According to HSE06@PBE, the (100) surface of Bi2Se3 (space group Pnma) (11.7 Å film) has an ionization energy of 5.58 eV. At the GGA-PBEsol level, ScGa3Al2N6 (space group Cm) shows a harmonic average of the effective mass of holes over crystal directions of 1.524 m₀.